Computed values

amorphous In-Ga-Zn oxide (In:Ga:Zn = 1:4:1), O atom (of a hydroxyl; neighbours Ga at 2.08 Å (which has 5 O), In at 2.18 Å (5 O), In at 2.38 Å (6 O); H at 0.989 Å; 0.99 Å from the defect) at interstitial H (charge +1; as a hydroxyl; nearest metals Ga at 2.4 Å, Zn at 2.5 Å, In at 2.6 Å, In at 2.8 Å and Zn at 3.4 Å)
functional: r²SCAN with a full core hole
remark: such values missed their lab check; a learned potential made the glass
shift in the O K-edge absorption threshold with respect to the same atom without the defect: 2.11 eV
E_centroid(with defect) − E_centroid(without defect) for the same atom's O K-edge absorption: 0.82 eV

amorphous oxide with a metal composition of In:Ga:Zn = 1:1:2, O atom (of a hydroxyl; neighbours Ga at 2.07 Å (which has 5 O), In at 2.12 Å (4 O); H at 0.979 Å; 0.98 Å from the defect) at interstitial H (charge +1; as a hydroxyl; nearest metals Ga at 2.5 Å, In at 2.6 Å, In at 2.7 Å, Ga at 2.9 Å and Zn at 3.0 Å)
functional: r²SCAN with half a core hole
remark: such values missed their lab check; a learned potential made the glass
shift in the O K-edge absorption threshold with respect to the same atom without the defect: 1.86 eV
E_centroid(with defect) − E_centroid(without defect) for the same atom's O K-edge absorption: 1.03 eV

amorphous oxide with a metal composition of In:Ga:Zn = 1:3:2, O atom (of a hydroxyl; neighbours Zn at 1.95 Å (which has 5 O), In at 2.10 Å (6 O); H at 0.983 Å; 0.98 Å from the defect) at interstitial H (charge +1; as a hydroxyl; nearest metals Zn at 2.3 Å, In at 2.6 Å, Ga at 2.8 Å, Zn at 2.9 Å and Ga at 2.9 Å)
functional: r²SCAN with half a core hole
remark: such values missed their lab check; a learned potential made the glass; includes a lasting rearrangement of the glass
shift in the O K-edge absorption threshold with respect to the same atom without the defect: 2.29 eV
E_centroid(with defect) − E_centroid(without defect) for the same atom's O K-edge absorption: 1.25 eV

amorphous oxide with a metal composition of In:Ga:Zn = 3:1:1, O atom (neighbours Ga at 2.04 Å (which has 5 O), In at 2.14 Å (5 O), Zn at 2.18 Å (4 O), In at 2.29 Å (6 O); 2.96 Å from the defect) at an O vacancy (charge +2; the missing O was bonded to 4 In; nearest metals In at 2.2 Å, In at 2.6 Å, In at 2.7 Å, In at 3.1 Å and In at 3.6 Å)
functional: LAK with a full core hole on r²SCAN geometries
remark: such values missed their lab check; a learned potential made the glass
shift in the O K-edge absorption threshold with respect to the same atom without the defect: -0.11 eV
E_centroid(with defect) − E_centroid(without defect) for the same atom's O K-edge absorption: -0.33 eV

gallium zinc oxide (amorphous, 2 Ga per 1 Zn), O atom (of a hydroxyl; neighbours Ga at 1.85 Å (which has 4 O), Ga at 1.87 Å (4 O); H at 1.053 Å; 1.05 Å from the defect) at interstitial H (charge +1; as a hydroxyl; nearest metals Ga at 2.2 Å, Ga at 2.4 Å, Ga at 2.6 Å, Ga at 3.1 Å and Zn at 3.3 Å)
functional: LAK with a full core hole on r²SCAN geometries
remark: such values missed their lab check; a learned potential made the glass
shift in the O K-edge absorption threshold with respect to the same atom without the defect: 2.28 eV
E_centroid(with defect) − E_centroid(without defect) for the same atom's O K-edge absorption: 1.37 eV

indium zinc oxide (amorphous, 1 In per 2 Zn), O atom (neighbours Zn at 1.91 Å (which has 3 O), Zn at 1.95 Å (4 O), Zn at 2.00 Å (4 O), Zn at 2.07 Å (5 O); 2.73 Å from the defect) at an O vacancy (charge 0; the missing O was bonded to 1 In and 3 Zn; nearest metals In at 1.9 Å, Zn at 2.0 Å, Zn at 2.5 Å, Zn at 2.6 Å and Zn at 3.3 Å)
functional: LAK with a full core hole on r²SCAN geometries
remark: such values missed their lab check; a learned potential made the glass; the structure isn't a minimum in HSE06; includes a lasting rearrangement of the glass
shift in the O K-edge absorption threshold with respect to the same atom without the defect: -0.11 eV
E_centroid(with defect) − E_centroid(without defect) for the same atom's O K-edge absorption: -0.01 eV

indium zinc oxide (amorphous, 1 In per 5 Zn), O atom (neighbours Zn at 1.88 Å (which has 3 O), Zn at 1.90 Å (4 O), Zn at 1.92 Å (4 O); 3.35 Å from the defect) at an O vacancy (charge 0; the missing O was bonded to 4 Zn; nearest metals Zn at 1.6 Å, Zn at 1.7 Å, Zn at 1.8 Å, Zn at 2.0 Å and Zn at 3.4 Å)
functional: r²SCAN with a full core hole
remark: such values missed their lab check; a learned potential made the glass
shift in the O K-edge absorption threshold with respect to the same atom without the defect: -0.49 eV
E_centroid(with defect) − E_centroid(without defect) for the same atom's O K-edge absorption: -0.17 eV

amorphous oxide with a metal composition of In:Ga:Zn = 10:1:1, O atom (neighbours In at 2.05 Å (which has 5 O), In at 2.09 Å (6 O), In at 2.10 Å (4 O); 2.18 Å from the defect) at an O vacancy (charge +2; the missing O was bonded to 4 In; nearest metals In at 2.2 Å, In at 2.4 Å, In at 2.7 Å, In at 2.8 Å and In at 3.5 Å)
functional: r²SCAN with half a core hole
remark: such values missed their lab check; a learned potential made the glass
shift in the O K-edge absorption threshold with respect to the same atom without the defect: 0.04 eV
E_centroid(with defect) − E_centroid(without defect) for the same atom's O K-edge absorption: -0.03 eV

amorphous oxide with a metal composition of In:Ga:Zn = 5:1:6, O atom (of a hydroxyl; neighbours In at 2.12 Å (which has 5 O), In at 2.14 Å (5 O), In at 2.63 Å (6 O); H at 0.991 Å; 0.99 Å from the defect) at interstitial H (charge +1; as a hydroxyl; nearest metals Ga at 2.6 Å, In at 2.7 Å, In at 2.8 Å, In at 2.9 Å and Zn at 3.3 Å)
functional: r²SCAN with half a core hole
remark: such values missed their lab check; a learned potential made the glass
shift in the O K-edge absorption threshold with respect to the same atom without the defect: 2.13 eV
E_centroid(with defect) − E_centroid(without defect) for the same atom's O K-edge absorption: 1.75 eV

indium zinc oxide (amorphous, 2 In per 1 Zn), O atom (neighbours In at 2.05 Å (which has 5 O), In at 2.13 Å (4 O), In at 2.19 Å (5 O); 3.24 Å from the defect) at an O vacancy (charge 0; the missing O was bonded to 3 In and 1 Zn; nearest metals In at 2.0 Å, In at 2.1 Å, In at 2.5 Å, Zn at 2.8 Å and In at 3.0 Å)
functional: r²SCAN with half a core hole
remark: such values missed their lab check; a learned potential made the glass; it may ionize in a larger cell
shift in the O K-edge absorption threshold with respect to the same atom without the defect: -1.32 eV
E_centroid(with defect) − E_centroid(without defect) for the same atom's O K-edge absorption: -0.07 eV

amorphous phase of InGaZnO4 (3 K/ps quench), O atom (neighbours Ga at 1.88 Å (which has 4 O), Ga at 2.03 Å (5 O), In at 2.12 Å (5 O); 2.09 Å from the defect) at an O vacancy (charge +2; the missing O was bonded to 1 In, 1 Ga and 2 Zn; nearest metals Ga at 1.9 Å, In at 2.1 Å, Zn at 2.5 Å, Zn at 2.5 Å and In at 3.7 Å)
functional: r²SCAN with half a core hole
remark: such values missed their lab check; a learned potential made the glass
shift in the O K-edge absorption threshold with respect to the same atom without the defect: -0.39 eV
E_centroid(with defect) − E_centroid(without defect) for the same atom's O K-edge absorption: -0.09 eV

amorphous Ga-Zn oxide (Ga:Zn = 5:1), O atom (neighbours Ga at 1.81 Å (which has 4 O), Ga at 1.82 Å (4 O), Zn at 2.07 Å (4 O); 3.41 Å from the defect) at an O vacancy (charge 0; the missing O was bonded to 2 Ga and 1 Zn; nearest metals Ga at 1.2 Å, Ga at 1.6 Å, Zn at 2.5 Å, Ga at 3.1 Å and Ga at 3.3 Å)
functional: r²SCAN with half a core hole
remark: such values missed their lab check; a learned potential made the glass
shift in the O K-edge absorption threshold with respect to the same atom without the defect: -0.35 eV
E_centroid(with defect) − E_centroid(without defect) for the same atom's O K-edge absorption: 0.14 eV